Crystal  Method  Remark  ΔZPE of the barrier for passing through the sheet, from the landing site [eV]
one Si atom on free-standing monolayer H-phase WS₂ with the closest cross-face pair of S vacancies  r2SCAN+rVV10  bonds of the sheet break open  -0.01